With PBE0-D3(BJ)//ωB97X-D3(BJ), we obtain for the gas-phase electron-impact dissociative ionization e + CoI3 → CoI2⁺ + I + 2e (remark: not checked against measurements; includes a large, rough spin-orbit shift; a ground state's spin is unsure) a thermochemical threshold energy at 0 K of 10.27 eV.

With ωB97M-V//ωB97X-D3(BJ), we obtain for the gas-phase dissociative ionization e⁻ + CrH → Cr⁺ + H + 2 e⁻ (remark: not checked against measurements) a thermochemical threshold energy at 0 K of 9.02 eV.

Calculations on the gas-phase dissociative electron attachment e⁻ + Ta(NEtMe) → Ta⁻ + NEtMe with ωB97M-V//ωB97X-D3(BJ) (remark: not checked against measurements; an atom's spin-orbit lowering may be too small) yield a thermochemical threshold energy at 0 K of 3.59 eV.

With ωB97M-V//ωB97X-D3(BJ), we obtain for e + GaCl3(THF) → GaCl2(THF) + Cl⁻ (dissociative attachment, gas phase) (thf: tetrahydrofuran) (remark: not checked against measurements) a thermochemical threshold energy at 0 K of 0.91 eV.